## beta-trisilicon tetranitride (space group P6₃/m), +2.4% equibiaxial strain in (0001), other strain components zero
DFT-PBEsol results
nearest-neighbor distance averaged over all atoms: 1.761 Å
shortest N–neighbor distance in the first coordination shell: 1.760 Å
maximum first-shell N–neighbour separation r_max: 1.774 Å